- monoclinic S2As2O9 (P21/c), at 1.5 GPa: r²SCAN+D3(BJ)+SOC (remark: doubtful: the result may have an error that comes from the set-up or the analysis) CBM effective mass 1.75 mₑ
- D022 vanadium trialuminide (I4/mmm), (110) in-plane biaxial strain of +2%: r2SCAN unit-cell parameter a 3.771 Å, unit-cell edge length c 8.400 Å, calculated density 3.667 g/cm³, mean nearest-neighbor separation 2.634 Å, d_min(Al–first shell) 2.634 Å, d_max from Al to its first coordination shell 2.822 Å; vs expt.: unstrained VAl3 (D0_22, I4/mmm): a = 3.78, c = 8.33 Å
- NiSi2P3 (Cm), Cm order: BEEF-vdW mean atomic volume 17.6 Å³ per atom
- monoclinic CaSiP2O8 (C2/c): HSE06 calculated lowest direct band-gap energy E_dir 7.998 eV
- Lu3Ni2Cd2Ga4 (Pmmn): PBE highest spin moment of any atom 0.000 μ_B
- Zn2GeO4 (R-3), -3% uniaxial strain along [0001], other dimensions held: HSE06 mean nearest-neighbor separation 1.794 Å, d_min(Zn–first shell) 1.923 Å, d_max from Zn to its first coordination shell 1.966 Å
- SrPbTeO6 (P312): mTASK calculated bandgap energy 3.18 eV
- orthorhombic Ru2LuGeC (Cmcm): HSE06 DOS within ~0.2 eV of EF 0.369 states/eV per atom
- CS2 (Cmce): DD-r²SCANH calculated lowest direct band-gap energy E_dir 5.850 eV
- orthorhombic ordered Cd0.5Zn0.5Se0.875Te0.125 (Pmm2): PBEsol formation energy per atom -0.56 eV per atom
- Ga2NSb (P3m1): PBEsol lowest optical phonon frequency at Γ (imaginary shown as negative) 46.87 cm-1
- rhombohedral RuY6O12 (R-3): MACE-MPA-0 (machine-learned potential) stiffness matrix element C44 66.00 GPa, Poisson's ratio (Hill) 0.307, longitudinal sound velocity vl (polycrystalline) 6.455 km s⁻¹, transverse acoustic velocity vT in polycrystalline form 3.408 km s⁻¹, θD from the mean sound velocity 472.7 K
- tetragonal PbSr3S4 (P4/mmm): PET-OMat-S+D3(BJ) (machine-learned potential) (remark: without LO-TO splitting) ω_max(Γ) 240 cm-1
- trigonal Mo3S4Te2 (P3m1), (0001) in-plane biaxial strain of -1%: HSE06+D3(BJ) mean atomic volume 18.8 Å³ per atom
- Mo2Ni2Ge3Si (Pm): PBEsol DOS within ~0.2 eV of EF 0.610 states/eV per atom
- W3MoSi2 (Fmm2), +1% uniaxial strain along [100]: CHGNet 0.3.0 (machine-learned potential) E_strain 0.507 meV per atom, uniaxial stress σ (positive in tension) 1.128 GPa